Calculations on ScRhS (space group F-43m) with LDA yield a longitudinal sound speed in the polycrystalline material of 5.651 km s⁻¹, a transverse sound velocity vt of the polycrystalline aggregate of 2.473 km s⁻¹ and a Debye temperature from elastic constants of 327.6 K.
Calculations on GaAlCu2Te4 (space group I-4, no. 82) with PBEsol yield a longitudinal sound speed in the polycrystalline material of 4.019 km s⁻¹, a transverse sound velocity vt of the polycrystalline aggregate of 2.138 km s⁻¹ and a Debye temperature from elastic constants of 237.4 K.
With PET-OMAD-S (machine-learned potential), we obtain for pyrite-type ruthenium diselenide a longitudinal sound speed in the polycrystalline material of 5.787 km s⁻¹, a transverse sound velocity vt of the polycrystalline aggregate of 3.483 km s⁻¹ and a Debye temperature from elastic constants of 443.9 K.
Calculations on GaIn5As2P2Sb2 (space group C2, no. 5) with PBEsol yield a longitudinal sound speed in the polycrystalline material of 4.080 km s⁻¹, a transverse sound velocity vt of the polycrystalline aggregate of 2.195 km s⁻¹ and a Debye temperature from elastic constants of 239.7 K.
Calculations on ZnHgMg2Te3Se (space group Pm, no. 6) with LDA yield a longitudinal sound speed in the polycrystalline material of 3.506 km s⁻¹, a transverse sound velocity vt of the polycrystalline aggregate of 1.692 km s⁻¹ and a Debye temperature from elastic constants of 183.4 K.
With SevenNet-l3i5 (machine-learned potential), we obtain for HfZn6O8 (space group Fm-3m, no. 225) a longitudinal sound speed in the polycrystalline material of 5.368 km s⁻¹, a transverse sound velocity vt of the polycrystalline aggregate of 2.556 km s⁻¹ and a Debye temperature from elastic constants of 382.8 K.
Calculations on Al3P2As (space group Pmn21) with r2SCAN yield a longitudinal sound speed in the polycrystalline material of 7.332 km s⁻¹, a transverse sound velocity vt of the polycrystalline aggregate of 4.194 km s⁻¹ and a Debye temperature from elastic constants of 500.9 K.
With PET-OMAD-S (machine-learned potential), we obtain for MoVNb2 (space group F-43m, no. 216) a longitudinal sound speed in the polycrystalline material of 4.989 km s⁻¹, a transverse sound velocity vt of the polycrystalline aggregate of 1.924 km s⁻¹ and a Debye temperature from elastic constants of 259.1 K.
Calculations on IrHfLiSi (space group F-43m, no. 216) with PET-MAD-S 1.6+D3(BJ) (machine-learned potential) yield a longitudinal sound speed in the polycrystalline material of 4.725 km s⁻¹, a transverse sound velocity vt of the polycrystalline aggregate of 2.500 km s⁻¹ and a Debye temperature from elastic constants of 342.3 K.
With PBEsol, we obtain for Ag2Pd4SrBa3 (space group C2, no. 5) a longitudinal sound speed in the polycrystalline material of 3.329 km s⁻¹, a transverse sound velocity vt of the polycrystalline aggregate of 1.645 km s⁻¹ and a Debye temperature from elastic constants of 187.7 K.
With PET-OMat-S (machine-learned potential), we obtain for IrMoZrHf (space group F-43m, no. 216) a longitudinal sound speed in the polycrystalline material of 4.642 km s⁻¹, a transverse sound velocity vt of the polycrystalline aggregate of 2.353 km s⁻¹ and a Debye temperature from elastic constants of 300.6 K.
Calculations on cubic perovskite NbBaO3 (at a pressure of 5 GPa) with PET-OMAD-S (machine-learned potential) yield a longitudinal sound speed in the polycrystalline material of 6.853 km s⁻¹, a transverse sound velocity vt of the polycrystalline aggregate of 3.724 km s⁻¹ and a Debye temperature from elastic constants of 523.0 K.